Simulation summary

With r²SCAN, we obtain for a tantalum-on-titanium substitution in TiSi₂ (#15) (1 of 10 replaced) a unit-cell edge length a of 3.526 Å, a b lattice parameter of 13.54 Å, a unit-cell parameter c of 3.573 Å, an average nearest-neighbor distance at the 10-coordinate dopant site of 2.687 Å and a volume change per atom of 0.384 %.

With r²SCAN, we obtain for a neutral germanium-site vacancy (8-fold site) in SrMg₄Ge₃ (#123) (32 atoms per supercell) a mean radial displacement of the defect's first coordination shell (positive outward) of -0.044 Å and a largest host-atom relaxation distance of 0.045 Å.